| crystal | symmetry | case | functional | remark | result |
|---|---|---|---|---|---|
| B4PAsSb2 | No. 160 | - | DFT-PBEsol | - | frequency of the lowest Γ-point optical mode (negative values denote imaginary frequencies) 81.03 1/cm |
| NaTlS2 | No. 160 | - | DFT-HSE06 | - | theoretical band gap Eg 1.54 eV |
| Ba2InO3Br | No. 129 | - | AM05 | - | theoretical band gap Eg 1.95 eV |
| ordered HfIn0.5Ga0.5 | No. 123 | - | PET-OMat-S (machine-learned potential) | without LO-TO splitting | highest-frequency Γ mode without LO–TO splitting 201 1/cm |
| Ba6Cu2AuBi3 | No. 71 | - | DFT-r2SCAN | - | heat of formation -0.74 eV atom⁻¹ |
| TiClI3 | No. 186 | at p = 3 GPa | r²SCANh | - | theoretical band gap Eg 2.35 eV |
| MoPt2 | Immm | -3% uniaxial strain along [010], other dimensions held | DFT-HSE06 | - | theoretical band gap Eg 0.00 eV |
| AgGaGe5 | No. 123 | - | HISS+SOC | - | theoretical band gap Eg 0.00 eV |
| Nb5Ag | No. 65 | +1.5% [100] uniaxial strain | DFT-r2SCAN | - | frequency of the lowest Γ-point optical mode (negative values denote imaginary frequencies) 93.92 1/cm |
| MgHfIrZn | No. 216 | - | DFT-HSE06 | - | theoretical band gap Eg 0.00 eV |
| Ca4PbTe5 | I4/mmm | at 2 GPa | DFT-r2SCAN | - | theoretical minimum direct band gap 1.556 eV |
| Hf2Pt3 | I4/mmm | - | DFT-r2SCAN | - | density of states N(E) averaged over approximately EF ± 0.2 eV 0.415 states/eV per atom |